## Zr2TaRh in P4/mmm
DFT (PBEsol) results
lowest zone-center optical phonon frequency (negative if imaginary): 109.0 cm^-1

## AsGaO2S in P4mm
DFT-LDA results
lowest zone-center optical phonon frequency (negative if imaginary): -166.7 cm^-1

## Ru4Al3Ge in Pmmm
PET-OMat-S (machine-learned potential) results
lowest zone-center optical phonon frequency (negative if imaginary): 97.29 cm^-1

## ordered CaMgSi0.5Ge0.5 in Pmc21, lattice parameters set to Sr2Mg2SiGe values
r2SCAN meta-GGA results
lowest zone-center optical phonon frequency (negative if imaginary): 94.51 cm^-1

## Ga2NAs in P-4m2, [110], [001] shear strain component = +3%
DFT (PBEsol) results
lowest zone-center optical phonon frequency (negative if imaginary): 59.21 cm^-1

## BaPd2Sn2 in C2/m
MACE-MPA-0 (machine-learned potential) results
lowest zone-center optical phonon frequency (negative if imaginary): 57.91 cm^-1

## CsIrTe2 in R-3m
r²SCAN+D3(BJ)-ATM results
lowest zone-center optical phonon frequency (negative if imaginary): 52.18 cm^-1

## AuGaSSe in I212121
DFT (PBEsol) results
lowest zone-center optical phonon frequency (negative if imaginary): -35.01 cm^-1

## tetragonal zircon BiVO4, +1.6% [100] uniaxial strain
DFT (PBEsol) results
lowest zone-center optical phonon frequency (negative if imaginary): 68.78 cm^-1

## NaLaRuH6 in F-43m
r2SCAN meta-GGA results
lowest zone-center optical phonon frequency (negative if imaginary): 154.4 cm^-1
one-third of the trace of the high-frequency dielectric tensor: 4.910
long-wavelength index of refraction (isotropic average): 2.216
optical birefringence (extraordinary minus ordinary): 0.000

## RuRh2Pt in I-4m2, uniaxial strain ∥ [001]: +1.5%, transverse dimensions constant
HSE06 hybrid DFT results
lowest zone-center optical phonon frequency (negative if imaginary): 136.9 cm^-1

## TiZr4 in R-3m
r2SCAN meta-GGA results
lowest zone-center optical phonon frequency (negative if imaginary): -87.37 cm^-1